Simulation summary

BiLaO3 (No. 215)
functional: r2SCAN+U
calculated band gap: 3.10 eV

AuPd24Er4Na3O32 (No. 204)
functional: hybrid DFT (HSE06)
remark: 4f levels left out
calculated band gap: 0.51 eV

Ga5BeMg9Cu4LiTe20 (No. 82)
functional: r2SCAN+rVV10
calculated band gap: 1.53 eV

chalcopyrite copper aluminum disulfide (No. 122)
functional: HSE06+D3
calculated band gap: 3.13 eV
lab value: band gap = 3.5 eV (chalcopyrite)

Cs2Ga2O7B2 (No. 14)
functional: DFT (r2SCAN)
calculated band gap: 4.61 eV

VPdNaO4 (No. 91)
functional: hybrid DFT (HSE06)
calculated band gap: 2.19 eV

Ba4Zr3O12Te (No. 160)
functional: r2SCANh
calculated band gap: 3.38 eV

RbLa2InO5 (Pnma)
functional: hybrid DFT (HSE06)
calculated band gap: 4.32 eV

Pa2CaCO4 (No. 166)
functional: DD-RSH-CAM with spin-orbit coupling
calculated band gap: 2.20 eV

ReN2H (No. 31)
functional: r2SCAN+rVV10
calculated band gap: 0.00 eV

SnCd14Se16 (No. 8)
functional: hybrid DFT (HSE06)
calculated band gap: 1.28 eV

LaAlS3 (C2/c)
functional: hybrid DFT (HSE06)
calculated band gap: 3.50 eV